We ran r2SCAN on an O atom (bonded to 2 In, 1 Ga and 1 Zn; 3.69 Å from the defect) at an O vacancy (charge 0; the missing O was bonded to 1 In and 3 Ga; nearest metals Ga at 1.8 Å, Ga at 2.3 Å, Ga at 2.3 Å, In at 2.4 Å and Ga at 3.6 Å) in amorphous InGaZnO4 (remark: not checked against measurements; a learned potential made the glass; it may ionize in a larger cell; with the core hole its sign may differ) and found that its initial-state O 1s binding-energy shift (relative to its element's mean in the defect-free film) is -0.07 eV and its initial-state O 1s binding-energy shift (relative to the same atom without the defect) is 0.29 eV.